Calculated properties

hexagonal MgTi₅ (P6̄m2, #187), at 10 GPa; PBEsol; density of states N(E) averaged over approximately EF ± 0.2 eV: 0.964 states/eV per atom
monoclinic TaVMoP₃ (Cm, #8); PBEsol; vL (polycrystal): 6.887 km/s; vt (polycrystal): 4.024 km/s; Debye temperature from elastic constants: 548.1 K
L12 ZrPt₃; r²SCAN+rVV10; density of states N(E) averaged over approximately EF ± 0.2 eV: 0.151 states/eV per atom; average Fermi velocity: 3.953 10⁵ m/s
hexagonal V₄ZnCuC₂ (P6̄m2, #187); HSE06 (remark: doubtful: it includes the strain energy of another functional's geometry); formation enthalpy: -0.38 eV/atom
orthorhombic GaAl₂P₂Sb (Imm2, #44); TASK; hole effective mass mh* harmonically averaged over directions: 0.279 mₑ
monoclinic YInCu₂O₄ (P2/m, #10); r2SCAN; average volume per atom: 14.6 Å³ per atom
rhombohedral TlSrSCl (R3m, #160); PBEsol; average volume per atom: 29.9 Å³ per atom
orthorhombic GaAl₃P₃As (Pmm2, #25); r2SCAN; formation enthalpy: -0.66 eV/atom
rhombohedral Sc₂InAlN₄ (R3m, #160); evGW0@r²SCAN; calculated VBM–CBM gap: 2.16 eV
NiAuIn (Imma); SevenNet-0 (machine-learned potential) (remark: doubtful: it relaxed to a cell whose proportions differ from the given one's by over 8%); bulk modulus B0: 100 GPa
Sr2ZnO2Br2 (C2/m), -1% biaxial strain in the (100) plane; MGGAC; calculated lowest direct band-gap energy E_dir: 5.003 eV
tetragonal MgCd₂HgSe₄ (I4̄2m, #121), -1.2% isotropic strain within the (001) plane; HSE06; calculated lowest direct band-gap energy E_dir: 1.557 eV; E_strain: 1.195 meV per atom; average in-plane stress (σxx + σyy)/2 (tensile > 0): -0.567 GPa
tetragonal CrLi₈ (I4/mmm, #139), at the lattice parameters of CrAu₈; r2SCAN; average nearest-neighbor distance: 2.865 Å; mean distance between the lithium site and the 12 closest atoms: 2.908 Å
triclinic KB₃S₅ (P1, #1), ε_[010] = +1.2%, uniaxial; r²SCAN+D3(BJ); average volume per atom: 20.2 Å³ per atom
AgBSe2 (Cc), at 4 GPa; PET-MAD-S 1.6 (machine-learned potential) (remark: without LO-TO splitting); maximum zone-center phonon frequency (no LO-TO splitting): 844 cm^-1
monoclinic AlGaTe₃ (Cc, #9), -2% isotropic strain within the (100) plane; PBEsol; average volume per atom: 30.0 Å³ per atom